Calculated properties

Task: estimate the DFT-r2SCAN result for TaV3C (C2/m).
Answer: average volume per atom 12.9 Å³ per atom

Q: What does r²SCAN+U give for Cu3VO6 (Cmc21)?
A: The ΔE<sub>f</sub> is -1.23 eV per atom.